| Compound | Space group | System | Functional | Volumetric strain [%] |
|---|---|---|---|---|
| MnLaPS | P4/nmm, tetragonal | under an applied pressure of 8 GPa | PBEsol | -5.993 |
| SnCdO₂ | P4/nmm, tetragonal | under an applied pressure of 1 GPa | rVV10 | -2.728 |
| MoTi₂HfN₄ | P3m1, trigonal | under an applied pressure of 3 GPa | PBE | -1.048 |
| Ge3Si3N8 | P-6 | at 15 GPa | PBE | -6.559 |